formula & symmetry & case & theory & work function [eV] \\
\hline
Mo2CoNi2Si4 & No. 164 & (10-10) face, slab thickness = 6.5 Å & HSE & 4.74 \\
Nb5VW4 & P4/mmm & (101) surface, 6.3 Å film & GGA-PBEsol & 3.90 \\